DFT results

Rb3K2AuSb2 in R-3m by r²SCAN+rVV10 shifted to the HSE06 gap → RI at 589 nm (polarization ⊥ c) 2.87, refractive index n in the crystallographic c direction at λ = 589 nm 4.37
Tl$_{2}$MgHfO$_{6}$ in R3, No. 146 by r²SCAN shifted to the HSE06 gap → RI at 589 nm (polarization ⊥ c) 2.42, refractive index n in the crystallographic c direction at λ = 589 nm 2.24
Sr2YbSbBr3 in P4/mmm by r²SCAN+rVV10 shifted to the HSE06 gap → RI at 589 nm (polarization ⊥ c) 2.41, refractive index n in the crystallographic c direction at λ = 589 nm 2.80
Na3Tl2I5 in R-3m by r²SCAN+rVV10 shifted to the HSE06 gap → RI at 589 nm (polarization ⊥ c) 2.15, refractive index n in the crystallographic c direction at λ = 589 nm 2.24